hybrid DFT (HSE06) predicts that TaW<sub>4</sub>TiN<sub>6</sub> (space group P-6m2, No. 187) (remark: doubtful: it includes the strain energy of another functional's geometry) has a formation energy of -0.58 eV/atom. DFT (r2SCAN) gives Mg<sub>3</sub>PbSe<sub>2</sub>Te<sub>2</sub> (space group Fmm2, No. 42) a formation energy of -1.01 eV/atom. DFT (LDA) gives WTaMoNi<sub>5</sub> (space group Cm, No. 8) (remark: doubtful: it includes the strain energy of another functional's geometry) a formation energy of -0.06 eV/atom. DFT (r2SCAN) predicts that Rh4AuMg3 (space group P4/mmm) has a formation energy of -0.31 eV/atom.